Simulation summary

| compound | system | method | remark | adsorption energy (negative if bound) [eV] |
|---|---|---|---|---|
| Co(EtCp)2 adsorbed on α-cristobalite SiO2(101) with 4.9 single silanols per nm² | 0.61 intact molecules per nm² | ωB97M-V//r²SCAN+rVV10 | the same calculation in r2SCAN+rVV10 missed its lab check | -0.95 |
| HF on the 2×1 reconstructed Si(100) surface terminated by one Br per dimer atom | 0.85 intact molecules per nm² | CCSD(T)-corrected RPA+rSE//r²SCAN+rVV10 | not checked against measurements | -0.13 |